First-principles data

Within r²SCAN, Au2HgSiTe4 (I-42m) is found to have a lowest optical phonon frequency at Γ (imaginary shown as negative) of 11.15 cm⁻¹.

Within LDA, FeC2N2S2 (C2/m, #12) (remark: not the ground state) is found to have a total magnetic moment per atom of 0.6 μ_B/atom.

Cs2SrMg2S4 (C2/m, #12) (-1.6% biaxial strain parallel to (001)) was studied in PBEsol, where its strain-induced change in total energy equals 2.997 meV atom⁻¹ and its mean in-plane stress σ_∥ (positive = tensile) equals -1.066 GPa.

BeMg3Te2S2 (Cm, #8) was studied in r²SCAN, where its E_form equals -1.1 eV/atom.

Within N12, TiNi2Si2 (I4/mmm, #139) is found to have a lowest optical phonon frequency at Γ (imaginary shown as negative) of 170.8 cm⁻¹.

SrAg2Sn3 (P6/mmm) was studied in HSE06, where its C33 equals 112.9 GPa, its C44 equals 6.66 GPa, its VRH Poisson's ratio equals 0.351, its v_L (polycrystal) equals 3.313 km s⁻¹, its speed of sound (shear waves, polycrystal) equals 1.587 km s⁻¹ and its elastic-constant Debye temperature T_D equals 178.5 K.

Y2AlInO6 (Cm, #8) was studied in N12-SX, where its computed direct band gap equals 4.643 eV.

Within SevenNet-l3i5 (machine-learned potential), In7N2P5 (R3m) is found to have a Hill shear modulus of 30.11 GPa, a Hill-averaged Young's modulus of 77.68 GPa, a C11 of 98.21 GPa, a C12 of 37.58 GPa, a C13 of 39.93 GPa and a C33 of 128.5 GPa.

Within PET-MAD-S 1.6 (machine-learned potential), LaRh2Zn3 (P6/mmm) (-1% uniaxial strain along [1-100]) is found to have a lowest optical phonon frequency at Γ (imaginary shown as negative) of 87.83 cm⁻¹.

Within SCAN+rVV10, Al2AsSb (P-4m2, #115) (-1.2% biaxial strain parallel to (001)) is found to have a computed direct band gap of 0.942 eV.

NdFeSi3 (Fmm2, #42) was studied in BEEF-vdW, where its average DOS within approximately ±0.4 eV of the Fermi level equals 0.987 states/eV per atom, its spin polarisation near the Fermi level equals 46.75 % and its largest atomic spin magnetic moment equals 3.019 μ_B.

Hf3WO8 (Immm, #71) (constrained to the Ir3WO8 lattice) was studied in r²SCAN, where its lowest optical phonon frequency at Γ (imaginary shown as negative) equals -154.5 cm⁻¹.